Relaxed structures from a DFT study of Pd on C's site in C (Fd-3m)

They can include metastable forms and reference structures, such as a clean host or a free molecule. Learned potentials proposed many of the starting structures, and made any amorphous part.

A periodic cell (C511Pd, charge -1, net moment 3 μB), relaxed in r2SCAN:
512
Lattice="0 0 14.2401 0 -14.2401 0 14.2401 0 0" pbc="T T T"
C 1.802 -12.456 0.023
C 5.339 -12.46 0.002
C 8.877 -12.463 0.023
C 12.46 -12.46 0.006
C 0.008 -10.671 0.018
C 3.566 -10.677 0.006
C 7.117 -10.678 0.002
C 10.68 -10.68 0.003
C 1.784 -8.895 0.004
C 5.341 -8.897 0.002
C 8.9 -8.9 0
C 12.463 -8.877 0.023
C 0.002 -7.113 0.006
C 3.561 -7.118 0.002
C 7.119 -7.119 0.001
C 10.678 -7.117 0.002
C 1.782 -5.338 0.002
C 5.339 -5.34 0.001
C 8.897 -5.341 0.002
C 12.46 -5.34 0.002
C 0.001 -3.562 0.002
C 3.56 -3.56 0.001
C 7.117 -3.562 0.002
C 10.677 -3.566 0.006
C 1.779 -1.779 0
C 5.338 -1.782 0.002
C 8.895 -1.784 0.004
C 12.456 -1.802 0.023
C -0.001 0.001 0.003
C 3.562 -0.001 0.002
C 7.113 -0.002 0.006
C 10.67 -0.009 0.018
C 4.451 -13.35 0.893
C 7.996 -13.35 0.903
C 11.567 -13.352 0.896
C 0.895 -13.35 0.896
C 2.683 -11.569 0.903
C 6.228 -11.569 0.893
C 9.784 -11.57 0.896
C 13.352 -11.567 0.896
C 0.895 -9.784 0.9
C 4.453 -9.788 0.893
C 8.009 -9.789 0.89
C 11.569 -9.785 0.896
C 2.672 -8.007 0.892
C 6.23 -8.009 0.891
C 9.789 -8.009 0.89
C 13.35 -7.996 0.903
C 0.892 -6.226 0.893
C 4.45 -6.229 0.891
C 8.008 -6.23 0.891
C 11.569 -6.228 0.893
C 6.229 -4.45 0.891
C 9.787 -4.453 0.893
C 13.35 -4.451 0.893
C 2.67 -4.449 0.891
C 0.89 -2.67 0.89
C 4.449 -2.671 0.891
C 8.007 -2.672 0.892
C 11.569 -2.683 0.903
C 2.67 -0.89 0.89
C 6.226 -0.892 0.893
C 9.784 -0.895 0.9
C 13.35 -0.895 0.896
C 0.002 -12.459 1.783
C 3.567 -12.459 1.787
C 7.112 -12.461 1.787
C 10.677 -12.46 1.783
C 1.785 -10.677 1.787
C 5.34 -10.678 1.782
C 8.898 -10.678 1.782
C 12.46 -10.677 1.783
C 0.002 -8.894 1.787
C 3.561 -8.898 1.782
C 7.119 -8.899 1.78
C 10.678 -8.898 1.782
C 1.781 -7.118 1.782
C 5.34 -7.119 1.781
C 8.898 -7.119 1.78
C 12.461 -7.113 1.787
C 0.001 -5.339 1.782
C 3.56 -5.339 1.781
C 7.119 -5.34 1.781
C 10.678 -5.34 1.782
C 1.78 -3.56 1.78
C 5.339 -3.56 1.781
C 8.898 -3.562 1.782
C 12.458 -3.567 1.787
C 0.001 -1.782 1.783
C 3.56 -1.781 1.78
C 7.117 -1.781 1.782
C 10.677 -1.785 1.787
C 1.781 -0.001 1.783
C 5.339 -0.001 1.782
C 8.894 -0.002 1.787
C 12.459 -0.002 1.783
C 2.672 -13.35 2.672
C 9.787 -13.351 2.672
C 13.35 -13.351 2.671
C 6.226 -13.35 2.673
C 0.892 -11.569 2.672
C 4.453 -11.569 2.673
C 8.006 -11.569 2.671
C 11.569 -11.569 2.671
C 2.673 -9.788 2.673
C 6.229 -9.789 2.67
C 9.787 -9.788 2.671
C 13.351 -9.787 2.672
C 0.892 -8.007 2.673
C 4.45 -8.008 2.671
C 8.008 -8.009 2.669
C 11.569 -8.007 2.671
C 2.671 -6.229 2.671
C 6.229 -6.229 2.67
C 9.788 -6.23 2.67
C 13.35 -6.226 2.673
C 8.008 -4.45 2.671
C 11.569 -4.453 2.673
C 0.891 -4.45 2.67
C 4.45 -4.45 2.67
C 2.67 -2.671 2.669
C 6.229 -2.671 2.671
C 9.787 -2.673 2.673
C 13.35 -2.673 2.672
C 0.891 -0.892 2.671
C 4.449 -0.891 2.67
C 8.006 -0.892 2.673
C 11.568 -0.892 2.672
C 1.782 -12.46 3.56
C 5.339 -12.46 3.56
C 8.897 -12.46 3.56
C 12.459 -12.46 3.56
C 0.001 -10.678 3.56
C 3.562 -10.678 3.561
C 7.117 -10.678 3.559
C 10.678 -10.678 3.559
C 1.782 -8.897 3.561
C 5.339 -8.898 3.56
C 8.897 -8.897 3.558
C 12.459 -8.897 3.56
C 0.001 -7.117 3.561
C 3.56 -7.119 3.56
C 7.119 -7.119 3.559
C 10.678 -7.117 3.559
C 1.781 -5.34 3.56
C 5.339 -5.34 3.56
C 8.898 -5.34 3.56
C 12.46 -5.34 3.56
C 0.001 -3.562 3.559
C 3.56 -3.56 3.559
C 7.119 -3.56 3.56
C 10.678 -3.562 3.561
C 1.782 -1.782 3.558
C 5.339 -1.781 3.56
C 8.897 -1.782 3.561
C 12.459 -1.782 3.56
C 0.001 -0.001 3.559
C 3.562 -0.001 3.559
C 7.117 -0.001 3.561
C 10.678 -0.001 3.56
C 0.892 -13.351 4.447
C 8.006 -13.35 4.448
C 11.569 -13.351 4.448
C 4.453 -13.35 4.446
C 2.672 -11.569 4.448
C 6.226 -11.569 4.446
C 9.787 -11.569 4.447
C 13.35 -11.569 4.448
C 0.891 -9.788 4.448
C 4.45 -9.789 4.45
C 8.006 -9.788 4.446
C 11.568 -9.787 4.447
C 6.229 -8.008 4.449
C 9.787 -8.007 4.446
C 13.35 -8.007 4.448
C 0.891 -6.23 4.45
C 4.45 -6.229 4.449
C 8.008 -6.229 4.449
C 11.569 -6.226 4.446
C 2.671 -4.45 4.449
C 13.35 -4.453 4.446
C 6.229 -4.45 4.449
C 9.788 -4.45 4.45
C 0.892 -2.673 4.447
C 4.45 -2.671 4.449
C 11.569 -2.673 4.448
C 2.672 -0.892 4.447
C 6.229 -0.891 4.45
C 9.787 -0.892 4.448
C 13.351 -0.892 4.447
C 2.67 -8.009 4.45
C 8.008 -2.671 4.45
C 0.002 -12.46 5.336
C 3.566 -12.461 5.333
C 7.112 -12.459 5.333
C 10.677 -12.459 5.336
C 1.781 -10.678 5.337
C 5.339 -10.678 5.338
C 8.894 -10.677 5.333
C 12.459 -10.677 5.336
C 0.001 -8.898 5.337
C 3.56 -8.899 5.34
C 7.117 -8.898 5.338
C 10.677 -8.894 5.333
C 1.78 -7.119 5.34
C 5.339 -7.119 5.339
C 8.898 -7.118 5.338
C 12.458 -7.112 5.333
C 0.001 -5.34 5.338
C 3.56 -5.34 5.339
C 7.119 -5.339 5.339
C 10.678 -5.339 5.338
C 1.781 -3.562 5.338
C 5.34 -3.56 5.339
C 8.898 -3.56 5.34
C 12.461 -3.567 5.333
C 0.002 -1.785 5.333
C 3.561 -1.781 5.338
C 7.119 -1.781 5.34
C 10.678 -1.782 5.337
C 1.785 -0.002 5.333
C 5.34 -0.001 5.338
C 8.897 -0.001 5.337
C 12.46 -0.002 5.336
C 2.683 -13.35 6.216
C 6.228 -13.35 6.227
C 13.352 -13.352 6.223
C 9.784 -13.35 6.223
C 0.895 -11.57 6.223
C 4.451 -11.569 6.227
C 7.996 -11.569 6.216
C 11.567 -11.567 6.223
C 2.67 -9.789 6.229
C 6.226 -9.788 6.227
C 9.784 -9.784 6.219
C 13.35 -9.784 6.223
C 0.89 -8.009 6.229
C 4.449 -8.009 6.229
C 8.007 -8.007 6.227
C 11.569 -7.996 6.216
C 2.67 -6.23 6.229
C 6.229 -6.229 6.229
C 9.787 -6.226 6.227
C 13.35 -6.228 6.227
C 0.892 -4.453 6.227
C 4.45 -4.45 6.229
C 11.569 -4.451 6.227
C 8.008 -4.449 6.229
C 2.672 -2.672 6.227
C 6.23 -2.671 6.229
C 9.789 -2.67 6.229
C 13.35 -2.683 6.216
C 0.895 -0.895 6.219
C 4.453 -0.892 6.227
C 8.009 -0.89 6.229
C 11.569 -0.895 6.223
C 1.802 -12.463 7.097
C 5.339 -12.46 7.117
C 8.877 -12.456 7.097
C 12.459 -12.46 7.113
C -0.001 -10.68 7.116
C 3.562 -10.678 7.118
C 7.113 -10.677 7.114
C 10.67 -10.671 7.101
C 1.779 -8.9 7.12
C 5.338 -8.897 7.118
C 8.895 -8.895 7.115
C 12.456 -8.877 7.097
C 0.001 -7.117 7.118
C 3.56 -7.119 7.119
C 7.117 -7.118 7.118
C 10.677 -7.113 7.114
C 1.782 -5.341 7.118
C 5.339 -5.34 7.119
C 8.897 -5.338 7.118
C 12.459 -5.34 7.117
C 0.002 -3.566 7.114
C 3.561 -3.562 7.118
C 7.119 -3.56 7.119
C 10.678 -3.562 7.118
C 1.784 -1.784 7.116
C 5.341 -1.782 7.118
C 8.9 -1.779 7.12
C 12.463 -1.802 7.097
C 0.008 -0.009 7.101
C 3.566 -0.002 7.114
C 7.117 -0.001 7.118
C 10.68 0.001 7.116
C 0.93 -13.35 7.969
C 4.452 -13.351 8.007
C 8.003 -13.35 8.005
C 11.571 -13.348 8
C 2.676 -11.57 8.005
C 6.227 -11.569 8.007
C 9.749 -11.569 7.969
C 13.348 -11.571 8
C 0.889 -9.79 8.01
C 4.451 -9.788 8.008
C 7.999 -9.784 8.004
C 11.569 -9.749 7.969
C 2.67 -8.009 8.009
C 6.226 -8.007 8.008
C 9.784 -7.999 8.004
C 13.35 -8.003 8.005
C 0.891 -6.228 8.008
C 4.45 -6.23 8.009
C 8.006 -6.226 8.008
C 11.568 -6.227 8.007
C 2.672 -4.453 8.008
C 9.787 -4.451 8.008
C 13.351 -4.452 8.007
C 6.229 -4.45 8.009
C 0.895 -2.68 8.004
C 4.453 -2.673 8.008
C 8.009 -2.67 8.009
C 11.569 -2.676 8.005
C 2.68 -0.895 8.004
C 6.228 -0.892 8.008
C 9.79 -0.889 8.01
C 13.35 -0.93 7.97
C 0.041 -12.484 8.858
C 3.563 -12.46 8.898
C 7.116 -12.459 8.898
C 10.638 -12.435 8.858
C 1.783 -10.68 8.9
C 5.339 -10.678 8.898
C 8.881 -10.671 8.891
C 12.435 -10.638 8.858
C -0.001 -8.896 8.9
C 3.562 -8.898 8.899
C 7.113 -8.894 8.897
C 10.67 -8.881 8.891
C 1.781 -7.117 8.899
C 5.339 -7.117 8.898
C 8.894 -7.113 8.897
C 12.459 -7.116 8.898
C 0.001 -5.34 8.898
C 3.562 -5.34 8.898
C 7.117 -5.339 8.898
C 10.678 -5.339 8.898
C 1.785 -3.566 8.897
C 5.34 -3.562 8.898
C 8.897 -3.562 8.899
C 12.46 -3.563 8.898
C 0.008 -1.798 8.891
C 3.566 -1.785 8.897
C 7.117 -1.782 8.899
C 10.68 -1.783 8.9
C 1.798 -0.009 8.891
C 5.34 -0.001 8.898
C 8.896 0.001 8.9
C 12.484 -0.041 8.858
C 13.54 -13.541 9.599
C 11.378 -11.378 9.598
C 2.676 -13.352 9.787
C 6.228 -13.351 9.789
C 9.78 -13.348 9.791
C 0.899 -11.571 9.791
C 4.451 -11.569 9.789
C 8.003 -11.567 9.787
C 2.676 -9.784 9.79
C 6.227 -9.787 9.789
C 13.348 -9.78 9.791
C 9.749 -9.749 9.789
C 0.895 -8.003 9.79
C 4.451 -8.007 9.789
C 7.996 -7.996 9.789
C 11.567 -8.003 9.787
C 2.672 -6.228 9.789
C 6.226 -6.226 9.79
C 9.787 -6.227 9.789
C 13.35 -6.228 9.789
C 0.892 -4.452 9.789
C 4.453 -4.453 9.79
C 8.006 -4.451 9.789
C 11.569 -4.451 9.789
C 2.683 -2.683 9.789
C 6.228 -2.673 9.789
C 9.784 -2.676 9.79
C 13.352 -2.676 9.787
C 0.93 -0.93 9.789
C 4.452 -0.892 9.789
C 8.003 -0.895 9.79
C 11.571 -0.899 9.791
C 1.786 -12.46 10.68
C 5.339 -12.46 10.68
C 8.893 -12.46 10.68
Pd 12.459 -12.46 10.68
C 3.563 -10.677 10.68
C 7.116 -10.677 10.679
C 0.041 -10.638 10.704
C 10.638 -10.638 10.655
C 1.802 -8.877 10.683
C 5.339 -8.897 10.68
C 8.877 -8.877 10.676
C 12.46 -8.893 10.68
C 0.002 -7.116 10.68
C 3.567 -7.112 10.681
C 7.112 -7.112 10.679
C 10.677 -7.116 10.679
C 1.782 -5.34 10.68
C 5.339 -5.34 10.68
C 8.897 -5.34 10.68
C 12.459 -5.34 10.68
C 0.002 -3.563 10.679
C 3.566 -3.567 10.679
C 7.112 -3.567 10.681
C 10.677 -3.563 10.68
C 1.802 -1.802 10.676
C 5.339 -1.782 10.68
C 8.877 -1.802 10.683
C 12.459 -1.786 10.68
C 0.041 -0.041 10.656
C 3.563 -0.002 10.679
C 7.116 -0.002 10.68
C 10.638 -0.041 10.704
C 4.451 -13.351 11.571
C 8.003 -13.352 11.572
C 0.899 -13.348 11.568
C 2.676 -11.567 11.572
C 6.228 -11.569 11.571
C 9.78 -11.571 11.568
C 4.452 -9.787 11.571
C 8.003 -9.785 11.57
C 11.571 -9.78 11.568
C 0.93 -9.749 11.571
C 2.683 -7.996 11.57
C 6.228 -8.007 11.57
C 9.784 -8.003 11.57
C 13.352 -8.003 11.572
C 0.892 -6.227 11.571
C 4.453 -6.226 11.57
C 8.006 -6.228 11.57
C 11.569 -6.228 11.571
C 2.672 -4.451 11.57
C 6.226 -4.453 11.57
C 9.787 -4.452 11.571
C 13.35 -4.451 11.571
C 0.895 -2.676 11.57
C 4.451 -2.673 11.57
C 7.996 -2.683 11.57
C 11.567 -2.676 11.572
C 2.676 -0.895 11.57
C 6.227 -0.892 11.571
C 9.749 -0.93 11.571
C 13.348 -0.899 11.568
C 11.378 -13.541 11.761
C 13.541 -11.378 11.761
C 3.563 -12.459 12.462
C 7.116 -12.46 12.462
C 10.638 -12.484 12.501
C 0.041 -12.435 12.501
C 1.798 -10.671 12.469
C 5.34 -10.678 12.461
C 8.896 -10.68 12.459
C 12.484 -10.638 12.501
C 0.008 -8.881 12.469
C 3.566 -8.894 12.462
C 7.117 -8.898 12.461
C 10.68 -8.896 12.459
C 1.785 -7.113 12.463
C 5.34 -7.117 12.461
C 8.898 -7.117 12.461
C 12.46 -7.116 12.462
C 0.001 -5.339 12.461
C 3.562 -5.339 12.461
C 7.117 -5.34 12.461
C 10.678 -5.34 12.461
C 1.781 -3.562 12.461
C 5.339 -3.562 12.461
C 8.894 -3.566 12.462
C 12.459 -3.563 12.462
C -0.001 -1.783 12.459
C 3.562 -1.781 12.461
C 7.113 -1.785 12.462
C 10.67 -1.798 12.469
C 1.783 0.001 12.459
C 5.339 -0.001 12.461
C 8.881 -0.009 12.469
C 12.435 -0.041 12.501
C 9.79 -9.79 13.349
C 0.889 -0.889 13.349
C 6.227 -13.351 13.352
C 9.749 -13.35 13.39
C 2.676 -13.35 13.355
C 13.348 -13.348 13.36
C 0.93 -11.569 13.39
C 4.452 -11.569 13.352
C 8.003 -11.57 13.355
C 11.571 -11.571 13.359
C 2.68 -9.784 13.355
C 6.228 -9.788 13.352
C 13.35 -9.749 13.39
C 0.895 -7.999 13.355
C 4.453 -8.007 13.352
C 8.009 -8.009 13.35
C 11.569 -8.003 13.355
C 2.673 -6.226 13.352
C 6.229 -6.23 13.351
C 9.787 -6.228 13.352
C 13.351 -6.227 13.352
C 0.891 -4.451 13.352
C 8.006 -4.453 13.352
C 11.568 -4.452 13.352
C 4.449 -4.45 13.351
C 2.67 -2.67 13.35
C 6.226 -2.673 13.352
C 9.784 -2.68 13.355
C 13.35 -2.676 13.355
C 4.451 -0.892 13.352
C 7.999 -0.895 13.355
C 11.569 -0.93 13.39
